| crystal | space group | case | functional | remark | lattice part of the thermal conductivity at 300 K with 1 × 10²¹ defects per cm³ [W/m·K] |
|---|---|---|---|---|---|
| 3C-SiC | F-43m, cubic | Pt incorporated on the Si sublattice (Pt(Si)), q = +2, without phonon-carrier scattering | HSE06 (partly with r2SCAN force constants) + T-matrix and Boltzmann transport | the same calculation in r2SCAN missed its lab check on dopants that give free carriers; the defect's scattering is probably a little low; rough, as it's largely extrapolated to long waves; from a small supercell, whose images affect the defect strongly | 44.7 |